DFT results

| Formula | System | Functional | net spin within the atom's Voronoi cell [electrons] | Spin-up minus spin-down s occupation in the atom's PAW sphere [electrons] | l = 1 component of the spin population in the atom's PAW sphere [electrons] | d-orbital spin population in the atom's PAW sphere [electrons] |
|---|---|---|---|---|---|---|
| diamond cubic Si | Ag substitutional (Ag_Si), charge -2, spin 1/2, about C1 symmetry, nucleus: Si with 4 Si at 2.34 to 2.37 Å, 5.92 Å from the atom with the most spin | hybrid DFT (HSE06) | 0.022 | 0.002 | 0.007 | 0.001 |